First-principles data

1. Cs2Zr9Ru12Al5Sn2 (P-4m2): DFT-PBEsol surface energy of the lowest termination of the easiest face 0.02 J/m², work function of the lowest termination of the easiest face 1.58 eV
2. DyUO4 (dysprosium uranium oxide) (I41/amd), (111) face: DFT-r2SCAN surface energy 0.83 J/m2
3. Sr6Mn2TiGe3O18 (Pmmm): DFT-r2SCAN largest atomic moment 2.41 μB, lead of parallel spins over the best other order -49.7 meV per magnetic atom
4. BaCoN (Pnma): DFT-r2SCAN net moment 0.00 μB/atom
5. cubic SrVO3: DFT-HSE06 largest atomic moment 0.75 μB, magnetisation 0.00 T, lead of parallel spins over the best other order -66 meV per magnetic atom
6. KLiPt3Zn2Ga3 (P4/nmm): r2SCAN+rVV10 density 9.04 g/cm³, energy above competing phases 46 meV/atom, cohesive energy 3.86 eV/atom, states at Fermi level 0.31 per eV per atom
7. Cu2Al2Te3S (C2): the study of doping limits (r2SCAN+rVV10, against HSE06's band edges) n-type doping limit below the conduction-band bottom 1.15 eV, p-type doping limit above the valence-band top -0.15 eV, lower doping limit -0.15 eV
8. K-Pt-In compound K2Pt2In (C2/c): r2SCAN+rVV10 density 7.37 g/cm³, energy above competing phases 45 meV/atom, cohesive energy 3.64 eV/atom, states at Fermi level 0.33 per eV per atom
9. CuGeSbTe (P-421m): r2SCAN+rVV10 bulk modulus 58 GPa
10. HfW2B3 (Cmcm), (130) surface: DFT-r2SCAN work function 4.37 eV
11. Ti7N8 (titanium nitride) (P-3m1): DFT-r2SCAN volume 9.6 Å³/atom
12. ThOs2P2 (thorium osmium phosphide) (Pnma), (101) face: DFT-r2SCAN (remark: may be polar) surface energy 1.57 J/m2
13. Pb12Ti11TcO35F (P4mm): DFT-r2SCAN volume 13.4 Å³/atom
14. CaY14HfON15 (P4mm): r2SCAN+rVV10 net moment 0.00 μB/atom
15. KBaFeS4 (potassium barium iron sulfide) (Pnma): r2SCAN+rVV10 density 3.39 g/cm³, energy above competing phases 146 meV/atom, cohesive energy 4.08 eV/atom, states at Fermi level 0.28 per eV per atom
16. 3R-AgAlO2, (01-12) face, slab: large: the study of adsorption in HSE06+D4 (starting from r2SCAN+rVV10's structures) adsorption energy of CO by HSE06+D4 -0.40 eV